Simulation summary

We ran r2SCAN, with faces that a learned potential relaxed and DFT didn't on dinickel boride (Ni₂B) in I4/mcm, no. 140 and found that its 5 nm particle formation energy from slabs optimized with a machine learning potential rather than DFT is -0.107 eV atom⁻¹.

When CrO2 in Pnma is calculated with r2SCAN+U, with faces that a learned potential relaxed and DFT didn't, the 5 nm particle formation energy from slabs optimized with a machine learning potential rather than DFT is -1.931 eV atom⁻¹.

When AlGa₂InO₆ in Pna2₁, no. 33 is calculated with r2SCAN, with faces that a learned potential relaxed and DFT didn't, the 5 nm particle formation energy from slabs optimized with a machine learning potential rather than DFT is -2.166 eV atom⁻¹.